PtSn5 (I4/mcm, no. 140) was studied in r²SCAN, where its interband part of Im ε(ω) at a photon energy of 3 eV equals 15 and its interband part of Im ε(ω) at a photon energy of 5 eV equals 5.0.
Within r²SCAN, Ti5W (P-62m, no. 189) is found to have a density of states at the Fermi level of 1.37 per eV per atom.